{"formula": "silver zinc scandium fluoride (AgZnScF6)", "sg": "#163", "xc": "r2SCAN with spin–orbit coupling", "valence-band spin splitting [meV]": 0.00, "valence-band spin-splitting coefficient α [eV Å]": 0.00, "conduction-electron spin splitting [meV]": 0.00, "conduction band spin splitting parameter αc [eV Å]": 0.00}
{"formula": "rubidium silver zirconium telluride (RbAgZrTe3)", "sg": "#11", "xc": "r2SCAN with spin–orbit coupling", "valence-band spin splitting [meV]": 0.00, "valence-band spin-splitting coefficient α [eV Å]": 0.00, "conduction-electron spin splitting [meV]": 0.00, "conduction band spin splitting parameter αc [eV Å]": 0.00}
{"formula": "KSrBr3", "sg": "R-3", "xc": "r2SCAN with spin–orbit coupling", "valence-band spin splitting [meV]": 0.00, "valence-band spin-splitting coefficient α [eV Å]": 0.00, "conduction-electron spin splitting [meV]": 0.00, "conduction band spin splitting parameter αc [eV Å]": 0.00}
{"formula": "cadmium indium fluoride (CdInF3)", "sg": "#12", "xc": "r2SCAN with spin–orbit coupling", "valence-band spin splitting [meV]": 0.00, "valence-band spin-splitting coefficient α [eV Å]": 0.00, "conduction-electron spin splitting [meV]": 0.00, "conduction band spin splitting parameter αc [eV Å]": 0.00}
{"formula": "cesium lithium hydride (Cs2LiH3)", "sg": "#63", "xc": "r2SCAN with spin–orbit coupling", "valence-band spin splitting [meV]": 0.00, "valence-band spin-splitting coefficient α [eV Å]": 0.00, "conduction-electron spin splitting [meV]": 0.00, "conduction band spin splitting parameter αc [eV Å]": 0.00}
{"formula": "Ge2PoO6", "sg": "#162", "xc": "r2SCAN with spin–orbit coupling", "valence-band spin splitting [meV]": 0.00, "valence-band spin-splitting coefficient α [eV Å]": 0.00, "conduction-electron spin splitting [meV]": 0.00, "conduction band spin splitting parameter αc [eV Å]": 0.00}
{"formula": "Y2Te4O11", "sg": "#15", "xc": "r2SCAN with spin–orbit coupling", "valence-band spin splitting [meV]": 0.00, "valence-band spin-splitting coefficient α [eV Å]": 0.00, "conduction-electron spin splitting [meV]": 0.00, "conduction band spin splitting parameter αc [eV Å]": 0.00}
{"formula": "Kurrol's salt (sodium metaphosphate)", "sg": "#14", "xc": "r2SCAN with spin–orbit coupling", "valence-band spin splitting [meV]": 0.00, "valence-band spin-splitting coefficient α [eV Å]": 0.00, "conduction-electron spin splitting [meV]": 0.00, "conduction band spin splitting parameter αc [eV Å]": 0.00}
{"formula": "tantalum iridium aluminum antimonide (Ta2Ir2AlSb)", "sg": "#122", "xc": "r2SCAN with spin–orbit coupling", "valence-band spin splitting [meV]": 0.00, "conduction-electron spin splitting [meV]": 0.00, "conduction band spin splitting parameter αc [eV Å]": 0.05}
{"formula": "In2TiO5", "sg": "Cmcm", "xc": "r2SCAN with spin–orbit coupling", "valence-band spin splitting [meV]": 0.00, "valence-band spin-splitting coefficient α [eV Å]": 0.00, "conduction-electron spin splitting [meV]": 0.00, "conduction band spin splitting parameter αc [eV Å]": 0.00}
{"formula": "Li2ClF", "sg": "#129", "xc": "r2SCAN with spin–orbit coupling", "valence-band spin splitting [meV]": 0.00, "valence-band spin-splitting coefficient α [eV Å]": 0.00, "conduction-electron spin splitting [meV]": 0.00, "conduction band spin splitting parameter αc [eV Å]": 0.00}
{"formula": "lanthanum tantalum sulfide (LaTaS4)", "sg": "#141", "xc": "r2SCAN with spin–orbit coupling", "valence-band spin splitting [meV]": 0.00, "valence-band spin-splitting coefficient α [eV Å]": 0.00, "conduction-electron spin splitting [meV]": 0.00, "conduction band spin splitting parameter αc [eV Å]": 0.00}
{"formula": "Li2SeO4·H2O", "sg": "P21", "xc": "r2SCAN with spin–orbit coupling", "valence-band spin splitting [meV]": 0.00, "conduction-electron spin splitting [meV]": 0.00}
{"formula": "potassium sodium sulfide (KNaS)", "sg": "#62", "xc": "r2SCAN with spin–orbit coupling", "valence-band spin splitting [meV]": 0.00, "valence-band spin-splitting coefficient α [eV Å]": 0.00, "conduction-electron spin splitting [meV]": 0.00, "conduction band spin splitting parameter αc [eV Å]": 0.00}
{"formula": "C6H7CdI2NO", "sg": "#2", "xc": "r2SCAN with spin–orbit coupling", "valence-band spin splitting [meV]": 0.00, "valence-band spin-splitting coefficient α [eV Å]": 0.00, "conduction-electron spin splitting [meV]": 0.00, "conduction band spin splitting parameter αc [eV Å]": 0.00}
{"formula": "beryllium gallium fluoride (BeGaF5)", "sg": "#15", "xc": "r2SCAN with spin–orbit coupling", "valence-band spin splitting [meV]": 0.00, "valence-band spin-splitting coefficient α [eV Å]": 0.00, "conduction-electron spin splitting [meV]": 0.00, "conduction band spin splitting parameter αc [eV Å]": 0.00}
{"formula": "C12H15NO2", "sg": "P21", "xc": "r2SCAN with spin–orbit coupling", "valence-band spin splitting [meV]": 0.00, "conduction-electron spin splitting [meV]": 0.00}
{"formula": "Sr2HCl2F", "sg": "P-4m2", "xc": "r2SCAN with spin–orbit coupling", "valence-band spin splitting [meV]": 0.00, "conduction-electron spin splitting [meV]": 0.00}
{"formula": "intermetallic Ca2MgBi2", "sg": "#72", "xc": "r2SCAN with spin–orbit coupling", "valence-band spin splitting [meV]": 0.00, "valence-band spin-splitting coefficient α [eV Å]": 0.00, "conduction-electron spin splitting [meV]": 0.00, "conduction band spin splitting parameter αc [eV Å]": 0.00}
{"formula": "RbLi2TeI", "sg": "#107", "xc": "r2SCAN with spin–orbit coupling", "valence-band spin splitting [meV]": 0.00, "conduction-electron spin splitting [meV]": 0.00, "conduction band spin splitting parameter αc [eV Å]": 0.06}
{"formula": "C12H18BBrN3P", "sg": "#2", "xc": "r2SCAN with spin–orbit coupling", "valence-band spin splitting [meV]": 0.00, "valence-band spin-splitting coefficient α [eV Å]": 0.00, "conduction-electron spin splitting [meV]": 0.00, "conduction band spin splitting parameter αc [eV Å]": 0.00}
{"formula": "C11H17Br2N3Zn", "sg": "#2", "xc": "r2SCAN with spin–orbit coupling", "valence-band spin splitting [meV]": 0.00, "valence-band spin-splitting coefficient α [eV Å]": 0.00, "conduction-electron spin splitting [meV]": 0.00, "conduction band spin splitting parameter αc [eV Å]": 0.00}
{"formula": "K2PbTe3O12", "sg": "#166", "xc": "r2SCAN with spin–orbit coupling", "valence-band spin splitting [meV]": 0.00, "valence-band spin-splitting coefficient α [eV Å]": 0.00, "conduction-electron spin splitting [meV]": 0.00, "conduction band spin splitting parameter αc [eV Å]": 0.00}
{"formula": "potassium lithium silver chloride (KLiAg2Cl4)", "sg": "#23", "xc": "r2SCAN with spin–orbit coupling", "valence-band spin splitting [meV]": 0.00, "valence-band spin-splitting coefficient α [eV Å]": 0.07, "conduction-electron spin splitting [meV]": 0.00}
{"formula": "RbLaF4", "sg": "P4/mmm", "xc": "r2SCAN with spin–orbit coupling", "valence-band spin splitting [meV]": 0.00, "valence-band spin-splitting coefficient α [eV Å]": 0.00, "conduction-electron spin splitting [meV]": 0.00, "conduction band spin splitting parameter αc [eV Å]": 0.00}
{"formula": "Ge2SiAs3", "sg": "#12", "xc": "r2SCAN with spin–orbit coupling", "valence-band spin splitting [meV]": 0.00, "valence-band spin-splitting coefficient α [eV Å]": 0.00, "conduction-electron spin splitting [meV]": 0.00, "conduction band spin splitting parameter αc [eV Å]": 0.00}
{"formula": "K2Zn2O3", "sg": "P21/c", "xc": "r2SCAN with spin–orbit coupling", "valence-band spin splitting [meV]": 0.00, "valence-band spin-splitting coefficient α [eV Å]": 0.00, "conduction-electron spin splitting [meV]": 0.00, "conduction band spin splitting parameter αc [eV Å]": 0.00}
{"formula": "copper indium gallium selenide (CuInGa4Se8)", "sg": "#111", "xc": "r2SCAN with spin–orbit coupling", "valence-band spin splitting [meV]": 0.00, "conduction-electron spin splitting [meV]": 0.00, "conduction band spin splitting parameter αc [eV Å]": 0.09}
{"formula": "rubidium calcium mercury fluoride (Rb3CaHg2F9)", "sg": "#164", "xc": "r2SCAN with spin–orbit coupling", "valence-band spin splitting [meV]": 0.00, "valence-band spin-splitting coefficient α [eV Å]": 0.00, "conduction-electron spin splitting [meV]": 0.00, "conduction band spin splitting parameter αc [eV Å]": 0.00}
{"formula": "thallium silver fluoride (Tl3AgF6)", "sg": "#12", "xc": "r2SCAN with spin–orbit coupling", "valence-band spin splitting [meV]": 0.00, "valence-band spin-splitting coefficient α [eV Å]": 0.00, "conduction-electron spin splitting [meV]": 0.00, "conduction band spin splitting parameter αc [eV Å]": 0.00}
{"formula": "gold gallium telluride (AuGaTe2)", "sg": "#1", "xc": "r2SCAN with spin–orbit coupling", "valence-band spin splitting [meV]": 200, "conduction-electron spin splitting [meV]": 47, "conduction band spin splitting parameter αc [eV Å]": 0.64}
{"formula": "Na2BeS2", "sg": "Ibam", "xc": "r2SCAN with spin–orbit coupling", "valence-band spin splitting [meV]": 0.00, "valence-band spin-splitting coefficient α [eV Å]": 0.00, "conduction-electron spin splitting [meV]": 0.00, "conduction band spin splitting parameter αc [eV Å]": 0.00}